First-principles data

| compound | symmetry | theory | remark | net magnetic moment [μB per atom] |
|---|---|---|---|---|
| Ra₂IrH₄ | I4/mmm, No. 139 | PBEsol | - | 0.00 |
| LiYMo2O8 | I-4 | r2SCAN+U | - | 0.00 |
| CsLuO₂ | P6₃/mmc, No. 194 | r²SCAN | - | 0.00 |
| YZnSb | P6₃/mmc, No. 194 | r²SCAN | - | 0.00 |
| thallium(I) triiodide | R3̄m, No. 166 | r2SCAN+rVV10 | - | 0.00 |
| KSiBO₄ | Pna2₁, No. 33 | r²SCAN | - | 0.00 |
| DyPd₂Ga₃ | P6/mmm, No. 191 | r²SCAN | 4f moments left out | 0.00 |
| Sr4As2O | I4/mmm | r²SCAN | - | 0.00 |
| B₂P₂O₇F₂ | P2₁2₁2, No. 18 | r²SCAN | - | 0.00 |
| Rh₂AlSi | Fm3̄m, No. 225 | PBE | - | 0.00 |
| SrNiIn₂ | Cmcm, No. 63 | r²SCAN | - | 0.00 |
| ScTiMo₂C₄ | Pnnm, No. 58 | r²SCAN | - | 0.00 |
| Pt2PdSi | Cmcm | r²SCAN | - | 0.00 |
| TlAg₅CdSe₄ | Cm, No. 8 | r2SCAN+rVV10 | - | 0.00 |
| YZn3C | Cmcm | r²SCAN | - | 0.00 |
| Ti₂GeN | P6₃/mmc, No. 194 | PBEsol | - | 0.00 |
| La3Ru2CuI | R3m | r²SCAN | - | 0.00 |
| gamma-zirconium monohydride | - | r²SCAN | - | 0.00 |
| Zr₃NbAsTe₃ | P6̄m2, No. 187 | r²SCAN | - | 0.00 |
| mercury(II) fluoride | P4₂/mnm, No. 136 | r²SCAN | - | 0.00 |
| Zr₆PbBi | Pm3̄, No. 200 | PBEsol | - | 0.00 |
| SrTl₂Bi | P4mm, No. 99 | r²SCAN | - | 0.00 |
| ThPaTc₂ | Fm3̄m, No. 225 | r²SCAN | - | 0.00 |
| CsSn₂O₃F₃ | F4̄3m, No. 216 | HSE06 | - | 0.00 |
| LuHBr₂ | R3m, No. 160 | r2SCAN+rVV10 | - | 0.00 |
| LaPd₂SiP | I4mm, No. 107 | optB86b-vdW | - | 0.00 |
| Ba₂CuIrN₂ | P4₂/mnm, No. 136 | r²SCAN | - | 0.00 |
| NiMnIn2O6 | R3 | r2SCAN+U | - | 0.50 |
| TaMoSe₄ | P6̄m2, No. 187 | r²SCAN | - | 0.13 |
| CsCuSe | Cmcm, No. 63 | PBEsol | - | 0.00 |
| PbGeBr₂Cl₂ | Pm, No. 6 | optB86b-vdW | - | 0.00 |
| Hg₃SiF₆ | R3̄, No. 148 | optB86b-vdW | - | 0.00 |